Zn5S4Se in R3m, -0.75% uniaxial strain along [11-20] | PBE+D3(BJ) | calculated band gap 1.69 eV
TaWMo2Se8 in Cm, +1.5% uniaxial strain along [010] | DFT-LDA | volume 20.0 Å³/atom
In2AlGaS6 in Cm | DFT (PBE) | energy of formation -0.64 eV/atom
MnPdF4 in Cmmm | DFT (PBEsol) | density 4.983 g/cm³ | mean distance to the nearest neighbour 2.036 Å | lattice constant a 6.983 Å | lattice constant b 7.028 Å | lattice constant c 3.224 Å | mean distance from the Pd site to its 6 nearest neighbours 2.220 Å
L12 scandium trialuminide | PET-OMat-S (machine-learned potential) | longitudinal speed of sound in a polycrystal 7.368 km/s | transverse speed of sound in a polycrystal 4.472 km/s | elastic Debye temperature 568.9 K
Fe2Co2Ni in R3m | DFT (PBEsol) | volume 10.7 Å³/atom
CeBa2NbO6 in P4/mmm | SevenNet-l3i5 (machine-learned potential) | energy of formation -2.92 eV/atom
B2AlP2As in P3m1, uniaxial strain ∥ [0001]: +1.2% | GW (G₀W₀@PBE) | calculated smallest direct gap 2.392 eV